Simulation summary

compound & space group & functional & lowest Γ-point optical phonon frequency from a machine-learned potential (negative if imaginary) [cm⁻¹] & MLIP highest zone-center phonon frequency without the non-analytical correction [cm⁻¹] & minimum phonon frequency over cell-doubling q-points with a machine-learned interatomic potential (negative values denote imaginary frequencies) [cm⁻¹] & wavenumber of the largest imaginary mode from a machine-learned force field (written as negative, 0 if absent) [cm⁻¹] & highest phonon frequency from a machine-learned interatomic potential [cm⁻¹] \\
\hline
LiTaN$_2$ & P$\bar{3}$m1 & PET-OMat, harmonic (on a structure that the potential relaxed and DFT didn't) & -221 & 837 & -219 & -221 & 838 \\